Formula, Symmetry, Theory, L*, Color coordinate a*, CIELAB b*, C*
Ir₆Sr₅O₁₈, #204, r²SCAN, 48, -6, -11, 13
Zn₃Pt₂Pd₃, #71, r²SCAN, 83, -1, 4, 4
La₄PNS₂, #10, r²SCAN, 46, -10, -17, 20
Au₂Er₅Sb, #140, r²SCAN, 75, 3, 8, 8
Pt₃PdZr₄, #6, r²SCAN, 76, 0.00, 6, 6
V₂SrAs₂, #139, r²SCAN, 64, 6, -5, 8
Zr4IrAg, P4/mmm, r²SCAN, 81, 1, 0.00, 1
Al₂Cu₄La, #139, r²SCAN, 80, -1, -2, 2